Computed values

According to GGA-PBEsol, SnSi2O6 in #5 (remark: doubtful: it includes the strain energy of another functional's geometry) has a mixing enthalpy with respect to P3121 SiO2 and P3121 SnO2 of 10.86 meV/atom.